Calculated properties

4H-carborundum, point defect Si_i, 4H polytype, charge +1, spin 1/2, about C1 symmetry, nucleus: Si with 4 C at 1.82 to 2.02 Å and 1 Si at 2.36 Å, with the most spin | r2SCAN on HSE06 geometries (remark: this charge is never the stable one; probably depends on the cell's size; sensitive to the k-mesh; rough, as it's sensitive to the k-mesh; the isotropic part lacks core polarization) | isotropic HFCC of ²⁹Si: -31.9 MHz | silicon-29 dipolar hyperfine coupling constant (A∥ − A_iso)/2: -6.32 MHz